First-principles data

| compound | method | remark | thermochemical threshold energy at 0 K [eV] |
|---|---|---|---|
| gas-phase ion-pair formation e⁻ + MoCl2(NMe2) → MoCl2⁻ + NMe2⁺ (rearranged) + e⁻ | ωB97M-V//ωB97X-D3(BJ) | not checked against measurements | 6.72 |